Calculated properties

| Crystal | Space group | Theory | V/N [Å3/atom] |
|---|---|---|---|
| Y2AuZn5 | Cmcm | r²SCAN | 18.8 |
| Heusler Co2TiAl | - | r²SCAN | 12.3 |
| ZrFeBC | P4/nmm | r²SCAN | 10.8 |
| HfNi2Si3 | I4/mmm | r²SCAN | 13.8 |
| Na3Mn2HfS6 | C2/m | r²SCAN | 19.4 |
| Ti(N3)Cl3 | P-1 | r²SCAN+rVV10 | 19.7 |
| SrSc4Pd5 | P4/mmm | r²SCAN | 19.2 |
| AgHfGeO5 | C2/c | r²SCAN | 13.0 |